Computed values

DFT-PBE gives V_O⁰ (site 1 of 3) in Ir3WO8 in Cmmm, orthorhombic (supercell of 24 atoms) a density of states N(E) averaged over approximately EF ± 0.4 eV of 0.460 states/eV per atom.
DFT-PBE gives V_W⁰ (site 4 of 4) in W4Ge3Si5 in Pm, monoclinic (supercell of 24 atoms) a density of states N(E) averaged over approximately EF ± 0.4 eV of 0.142 states/eV per atom.
DFT-PBEsol gives Cd_Au⁰ in CdAu in R-3m, rhombohedral (supercell of 32 atoms) a density of states N(E) averaged over approximately EF ± 0.4 eV of 0.284 states/eV per atom.
DFT (r2SCAN) predicts that O_N (next to 3 Ta and 3 W) in WTaTiN3 in P3m1, trigonal (1 in every 12 substituted) has a density of states N(E) averaged over approximately EF ± 0.4 eV of 0.235 states/eV per atom.
DFT-PBEsol gives Zr_Ti⁰ in TiZr2HfSi4 in Pm, monoclinic (supercell of 32 atoms) a density of states N(E) averaged over approximately EF ± 0.4 eV of 0.320 states/eV per atom.
DFT (r2SCAN) gives Cu_Co in Co2CaAs2 in I4/mmm, tetragonal (doped with 25% copper) a density of states N(E) averaged over approximately EF ± 0.4 eV of 0.473 states/eV per atom, a spin polarisation of the electronic states near the Fermi level of -15.45 %, a total spin moment per cell of 2.822 Bohr magnetons and a highest spin moment of any atom of 0.983 Bohr magnetons.
DFT (r2SCAN) predicts that V_Ti⁰ in NbTiSi4 in Amm2, orthorhombic (supercell of 30 atoms) has a density of states N(E) averaged over approximately EF ± 0.4 eV of 0.292 states/eV per atom.
AM05 gives Zn_Si (site 4 of 4) in Ir2TiHfSi4 in Pm, monoclinic (+2% biaxial strain in the (001) plane (indexed on the ordered cell), 12.5% Zn doping) a density of states N(E) averaged over approximately EF ± 0.4 eV of 0.506 states/eV per atom.